rhombohedral BiSbI6 (R3, #146), nanosheet, 1L
functional: PBE+D3
remark: doubtful: it includes the strain energy of another functional's geometry
ΔH_f: -0.76 eV per atom

hexagonal BaPbV2Se6 (P-6m2, #187)
functional: PET-OMat-S (machine-learned potential)
ΔH_f: -0.82 eV per atom

monoclinic Zr3SiGe2N8 (C2, #5)
functional: GLLB-SC
CBM effective mass: 0.55 m_e

rhombohedral InGaSbAs (R3m, #160), (11-20) slab, d_slab = 8.6 Å
functional: DFT (LDA)
conduction band minimum below the vacuum level: 4.14 eV

WMoSeTe3 (P21/m), sheet, 2 layers
functional: optB88-vdW
conduction band minimum below the vacuum level: 4.05 eV

orthorhombic Ba4ZrSnTi2O12 (Pmm2, #25)
functional: rigid-ion Morse (force field)
remark: doubtful
speed of sound (shear waves, polycrystal): 3.866 km s⁻¹
elastic-constant Debye temperature T_D: 535.2 K

In2AlGaS6 (R3)
functional: DFT-PBEsol
remark: doubtful
static dielectric constant κ: 21.7

AlB2-type YB2 (P6/mmm)
functional: r²SCAN+rVV10
density of states within about 0.2 eV of the Fermi energy: 0.284 states/eV per atom
Fermi-surface average of v_F: 6.587 10⁵ m/s

hexagonal ZrCl3 (zirconium(III) chloride) (P6_3/mcm, #193), neutral chlorine-site vacancy, 24-atom simulation cell, Zr-rich chemical potentials
functional: PBE+D3(BJ)
defect formation energy: 1.85 eV

monoclinic ordered In0.5Al0.5N (Cm, #8), carbon at the nitrogen position (site 6 of 6), on 1 of 18 sublattice sites
functional: DFT (r2SCAN)
calculated widest band gap in the vicinity of the Fermi level: 0.565 eV
expt.: In0.5Al0.5N (alloy, wurtzite, P63mc): optical gap = 2.56 eV (film, sputtered on sapphire, degenerate n-type 10^20-10^21 cm-3, Burstein-Moss shifted)

In6Se3Te2S, nanosheet
functional: DFT-PBEsol
average in-plane Young's modulus of the sheet: 47.76 N/m

monoclinic Hf2ZrS2Se2Te2 (C2, #5)
functional: rVV10
ΔH_f: -1.24 eV per atom

tetragonal BaCaTi2O6 (P4/mmm, #123)
functional: DFT (r2SCAN)
mixing enthalpy with respect to Pm-3m BaTiO3 and Pm-3m CaTiO3: 11.80 meV atom⁻¹

trigonal ordered NbS1.5Se0.5 (P3m1, #156), neutral selenium-site vacancy (site 2 of 2), 36-atom simulation cell
functional: PBE+D3(BJ)
remark: doubtful
density of states within about 0.4 eV of the Fermi energy: 0.645 states/eV per atom

PbBrCl (lead bromide chloride), nanosheet
functional: DFT-PBE
remark: doubtful: the cell and its end members may not have kept one structure
alloy formation energy referenced to the corresponding PbBr2 and PbCl2 sheets: 0.528 meV atom⁻¹

rhombohedral Cd3HgSeTe3 (R3m, #160), (11-20) slab, d_slab = 9.1 Å
functional: PET-MAD-S 1.6 (machine-learned potential)
specific surface energy: 0.25 J/m²

trigonal TiWN (P3m1, #156)
functional: DFT (LDA)
density of states within about 0.2 eV of the Fermi energy: 0.422 states/eV per atom
Fermi-surface average of v_F: 5.255 10⁵ m/s

monoclinic Bi2O2ClBr (P2_1/m, #11)
functional: HSE06@PBE
calculated lowest direct bandgap: 3.283 eV

monoclinic ordered Ge0.875Si0.125 (C2/m, #12), (001) slab, 8.0 Å film with H-terminated surfaces
functional: HSE06@PBE
conduction band minimum below the vacuum level: 3.09 eV

trigonal ordered Sn0.25Ge0.75 (P3m1, #156), (11-20) slab, 8.3 Å film with H-terminated surfaces
functional: DFT-PBEsol
ionization energy: 4.62 eV

orthorhombic NaMnFeAs2 (Cmme, #67)
functional: DFT-PBEsol
mass per unit volume: 5.505 g/cm^3
mean NN distance: 2.501 Å
a: 5.204 Å
lattice parameter b: 12.63 Å
c-axis lattice parameter: 5.205 Å
average distance between Na and its 20 nearest neighbours: 3.438 Å

hexagonal LaPt5 (P6/mmm, #191), strontium at the lanthanum position, on 1 of 6 sublattice sites
functional: DFT-PBEsol
a: 5.378 Å
c-axis lattice parameter: 4.365 Å
average distance from the impurity site to the 18 nearest atoms: 3.353 Å
change in cell volume per atom: 0.026 %

rhombohedral GeBiSbTe4 (R3m, #160), neutral tellurium-on-bismuth antisite, 28-atom cell, chemical potentials of the pure elements
functional: rVV10
defect formation energy: 1.13 eV

Td-tungsten(IV) telluride, nanosheet, 1L
functional: DFT (LDA)
density of states within about 0.2 eV of the Fermi energy: 0.163 states/eV per atom